BEEF-vdW gives AlCuNb (100) [I4mm, No. 107] (5.7 Å thick) a density of states within about 0.2 eV of the Fermi level of 0.533 states/eV per atom.
PBEsol predicts that Ag8Au (100) [I4/mmm, No. 139] (17.2 Å thick) has a density of states within about 0.2 eV of the Fermi level of 0.345 states/eV per atom.
HSE12s gives the (10-10) surface of Y3PtPd2In3 [P-62m] (19.7 Å film) (remark: doubtful) a density of states within about 0.2 eV of the Fermi level of 0.587 states/eV per atom.
HSE06 predicts that Cu4PdPt5 (110) [P4/mmm, No. 123] (7.7 Å thick) (remark: doubtful) has a density of states within about 0.2 eV of the Fermi level of 0.447 states/eV per atom.
r2SCAN+SOC gives the (001) surface of Mg4CuGa [C2/c] (4.8 Å film) a density of states within about 0.2 eV of the Fermi level of 0.398 states/eV per atom.
HSE03 predicts that the (11-20) surface of Co3Ni [R-3m] (6.1 Å film) has a density of states within about 0.2 eV of the Fermi level of 0.236 states/eV per atom, a spin polarisation near the Fermi level of 6.47 % and a largest spin moment on one atom of 2.209 μB.
PBEsol gives NbSi (001) [P2_13, No. 198] (7.5 Å thick) a density of states within about 0.2 eV of the Fermi level of 0.589 states/eV per atom.
rev-vdW-DF2 predicts that Pd4RhCa5 [P4/mmm, No. 123] has a density of states within about 0.2 eV of the Fermi level of 0.392 states/eV per atom.